Computed values

When alpha-NiS is calculated with r²SCAN+rVV10, the electronic DOS in a window of about ±0.4 eV centered on the Fermi energy is 0.716 states/eV per atom.
When A15 Mo3Ge is calculated with DFT (LDA), the formation energy from the elements is -0.21 eV atom⁻¹. Experiment gives it a formation enthalpy of -21 kJ/mol.
When CoPdNi (space group P3m1) is calculated with PET-OMat-S (machine-learned potential), the stiffness matrix element C44 is 69.74 GPa and the maximum zone-centre phonon frequency ω_max of the modelled cell is 271.1 1/cm.
When NbMoTiVSi4 (space group Pmm2, #25) (1/1 superlattice) is calculated with DFT (r2SCAN), the electronic DOS in a window of about ±0.4 eV centered on the Fermi energy is 0.507 states/eV per atom.
When ordered Sn0.25Ge0.75Te0.25Se0.5S0.25 (space group Pm, #6) (1/1 superlattice) is calculated with rev-vdW-DF2, the calculated density is 5.392 g/cm³, the mean NN distance is 2.594 Å, the unit-cell parameter a is 4.434 Å, the unit-cell edge length b is 4.011 Å, the unit-cell edge length c is 11.33 Å and the angle β between the conventional lattice vectors a and c is 90.95 °.
When Zr2SO (space group P-6m2, #187) is calculated with MACE-MPA-0+D3(BJ) (machine-learned potential), the cell volume per atom is 15.5 Å³/atom.
When SnPbSi2CGe3 (space group Pm, #6) (2/2 superlattice) is calculated with DFT-PBE, the formation energy from the elements is 0.34 eV atom⁻¹.
When YGaSc4N6 (space group P2/m, #10) (1/1 superlattice) is calculated with DFT-PBE, the reciprocal of the direction-averaged inverse hole effective mass is 0.358 m0.